We ran PBEsol on LiBa3Nb2O9 (space group P-3m1) and found that its DOS within ~0.4 eV of EF is 0.668 states/eV per atom.